* TiSi<sub>2</sub>O<sub>6</sub> glass, one Kr atom, at one cell's bottleneck, in a ring of 4 Ti, 4 Si and 8 O atoms, centred 1.81 Å from the nearest atom of the undisturbed glass, closest contact Kr to O 2.78 Å: PBE0-D3(BJ) on r2SCAN+rVV10 geometries (remark: not checked against measurements; a learned potential made the glass; bonds of the glass change) E<sub>a</sub> for permeation (highest transition state on the easiest route through the glass vs. the free gas) 2.03 eV, overall diffusion barrier along the optimal minimum-energy path (MEP) through the glass, referenced to the lowest-energy site 2.34 eV
* GeS<sub>2</sub> glass, one Cl2 molecule, at one cell's bottleneck, centred 2.57 Å from the nearest atom of the undisturbed glass, closest contact Cl to S 2.83 Å: r2SCAN on r2SCAN+rVV10 geometries (remark: not checked against measurements; a learned potential made the glass; for the intact gas, which may also react with the glass) E<sub>a</sub> for permeation (highest transition state on the easiest route through the glass vs. the free gas) 1.04 eV, overall diffusion barrier along the optimal minimum-energy path (MEP) through the glass, referenced to the lowest-energy site 1.42 eV
* As<sub>2</sub>Se<sub>3</sub> glass, one He atom, at one cell's bottleneck, centred 2.15 Å from the nearest atom of the undisturbed glass, closest contact He to Se 2.62 Å: r2SCAN+rVV10 (remark: not checked against measurements; a learned potential made the glass; the top is approximate, as no saddle converged) E<sub>a</sub> for permeation (highest transition state on the easiest route through the glass vs. the free gas) 0.48 eV, overall diffusion barrier along the optimal minimum-energy path (MEP) through the glass, referenced to the lowest-energy site 0.44 eV, zero-point energy correction to the permeation barrier 0.04 eV